DFT-r2SCAN gives B1 Rh1 Ta1 (No. 63) a saturation magnetic polarisation J_s of 0.039 T and a spin polarization at E_F of -16 %.
DFT-r2SCAN predicts that niobium(V) oxynitride (No. 1) has a second-order elastic constant C44 of 89.8 GPa, a second-order elastic constant C55 of 154 GPa, a second-order elastic constant C66 of 103 GPa, a second-order elastic constant C14 of -1.6 GPa, a second-order elastic constant C15 of -0.4 GPa and a second-order elastic constant C16 of -50.6 GPa.
DFT-r2SCAN gives Eu5 Li2 O8 (No. 12) a number of 5d electrons per europium atom in filled states of 1.2, a barycentre of the filled part of the Eu 5d band referenced to the Fermi energy of -3.48 eV, a number of 4f electrons per europium atom in filled states of 6.4, a barycentre of the filled part of the Eu 4f band referenced to the Fermi energy of -1.14 eV, a number of 2p electrons per oxygen atom in filled states of 4.9 and a barycentre of the filled part of the O 2p band referenced to the Fermi energy of -2.96 eV.
DFT-r2SCAN gives NiPd3P2 (Ibam) a Ni-site V_zz of -1.69 ×10²¹ V/m², a quadrupole asymmetry parameter for nickel of 0.48, a Ni NQCC (absolute value) of 6.62 MHz, a highest nuclear quadrupole resonance frequency of nickel of 3.43 MHz, a P-site V_zz of -3.69 ×10²¹ V/m² and a quadrupole asymmetry parameter for phosphorus of 0.12.
r2SCAN+rVV10 gives Mn2 Te6 Tl3 Zr1 (No. 12) a manganese site moment of 4.36 μB and a zirconium site moment of 0.12 μB.
DFT-r2SCAN predicts that Ca2ZnGe3 (P63/mmc) has an avg. Bader vol. (Ca) of 14.5 Å3, an avg. Bader vol. (Zn) of 18.5 Å3 and an avg. Bader vol. (Ge) of 28.7 Å3.
DFT-r2SCAN gives Ge1 Si1 Y2 Zn2 (No. 59) an Y-site V_zz of 1.01 ×10²¹ V/m², a quadrupole asymmetry parameter for yttrium of 0.02, a Ge-site V_zz of 0.51 ×10²¹ V/m², a quadrupole asymmetry parameter for germanium of 0.24, a Ge NQCC (absolute value) of 2.42 MHz and a highest nuclear quadrupole resonance frequency of germanium of 0.401 MHz.
DFT-r2SCAN gives Mn2 Nb1 P12 (No. 15) a maximum spin moment within an atomic sphere of 0.48 μB.
DFT-r2SCAN gives Ga1 Ni2 Ta2 (No. 65) a N(E_F) of 0.57 per eV per atom.
DFT-r2SCAN predicts that Al2 Au5 Zn1 (No. 15) has a formation energy per atom of -0.2 eV/atom.
r2SCAN+rVV10 gives C12H12Cl2CoN2 (No. 2) a volume of 11 Å³/atom.
r2SCAN+rVV10 shifted to the HSE06 gap predicts that RaIn2Te4 (I422) has an ordinary refractive index at 589 nm of 2.95 and a refractive index along the c axis at 589 nm of 3.32.
DFT-r2SCAN gives SrPd2Ga3 (P6/mmm) a C_abs/V of a small sphere in water (400–700 nm) of 28 μm²/μm³ and a C_abs/V of a small sphere in water (700–1350 nm) of 4.7 μm²/μm³.
DFT-r2SCAN gives C2 Nb2 Ti1 (No. 15) a second-order elastic constant C11 of 361 GPa, a second-order elastic constant C12 of 155 GPa, a second-order elastic constant C13 of 144 GPa, a second-order elastic constant C22 of 319 GPa, a second-order elastic constant C23 of 128 GPa and a second-order elastic constant C33 of 371 GPa.
DFT-r2SCAN predicts that Ge1 In2 Si1 Sr3 (No. 44) has a volume of 30 Å³/atom.
DFT-r2SCAN predicts that Be13 Sc1 (No. 226) has a N(E_F) of 0.20 per eV per atom.
DFT-r2SCAN predicts that As2 Ce2 O2 V1 Zn1 (No. 115) has a number of 2p electrons per oxygen atom in filled states of 4.7 and a barycentre of the filled part of the O 2p band referenced to the Fermi energy of -4.99 eV.
DFT-r2SCAN predicts that In3 Sc5 Sr1 (No. 193) has a N(E_F) of 0.75 per eV per atom.
r2SCAN+rVV10 gives Cl3 I1 La4 O4 (No. 99) a theoretical direct gap E_g,dir with spin-orbit coupling included of 3.60 eV.
r2SCAN+U predicts that Mn2 Nb1 O8 Zr1 (No. 65) has a modulus of rigidity (G) of 96.1 GPa, a Young's modulus E of 248 GPa, a Poisson's coefficient ν of 0.29, a density ρ of 5.26 g/cm³, a bulk modulus of elasticity of 191 GPa and a universal anisotropy of 1.8.
DFT-r2SCAN gives Cu1 Ga1 La2 (No. 59) a second-order elastic constant C11 of 69.3 GPa, a second-order elastic constant C12 of 30.4 GPa, a second-order elastic constant C13 of 35.2 GPa, a second-order elastic constant C22 of 62.4 GPa, a second-order elastic constant C23 of 28.1 GPa and a second-order elastic constant C33 of 67.4 GPa.
r2SCAN+rVV10 predicts that Al1 Sb3 Sr3 (No. 62) has a hole eff. mass (b direction) of 0.19 m_e, an effective mass of holes in the c direction of 0.89 m_e and an a-axis hole mass m_h,a of 0.99 m_e.
r2SCAN+rVV10 predicts that ordered AgI0.25Cl0.75 (No. 121) has a closest Ag–Cl contact distance of 2.58 Å and a closest Ag–I contact distance of 2.80 Å.
DFT-r2SCAN predicts that Au1 Sr1 Zn1 (No. 62) has a hyperbolic bandwidth of 0.00 eV and an average interband contribution to Im(ε) in the 800–2500 nm range of 28.
r2SCAN+rVV10 gives Br4 In2 K1 Na1 (No. 10) an energy above the ground-state hull of 60 meV atom⁻¹, a cohesive energy (E_coh) of 2.91 eV/atom and a density ρ of 3.85 g/cm³.
GW (G₀W₀@r2SCAN) predicts that Ba2 Hf1 N4 Ti1 (No. 99) has a theoretical bandgap energy of 2.1 eV.
DFT-r2SCAN gives B2 Co5 Sc2 Ta1 (No. 127) a volume of 12 Å³/atom.
r2SCAN+rVV10 gives Ba8Te4Se3S (R-3m) a hole effective mass in the ab plane of 0.71 m_e and an effective mass of holes in the c direction of 1.1 m_e.
DFT-r2SCAN gives Al1 Ge7 Zr4 (No. 119) a C_abs/V of a small sphere in water (400–700 nm) of 9.7 μm²/μm³ and a C_abs/V of a small sphere in water (700–1350 nm) of 3.3 μm²/μm³.
DFT-r2SCAN predicts that Al1 As1 Li4 O6 (No. 5) has a density of states effective mass for electrons of 0.77 m_e, a N_c at 300 K of 1.7e+19 cm⁻³, a spacing of the two lowest CBs of 3.54 eV, a m_h of 1.9 m_e, a density of states effective mass of holes of 2.3 m_e and a N_v at 300 K of 8.7e+19 cm⁻³.
r2SCAN+U gives Co1 Li2 Na2 O6 Te1 (No. 5) a ⟨μ_spin(Co)⟩ including induced moments of 3 μB.
DFT-r2SCAN gives Mg2 Pd5 Zn1 (No. 55) a formation energy per atom of -0.6 eV/atom.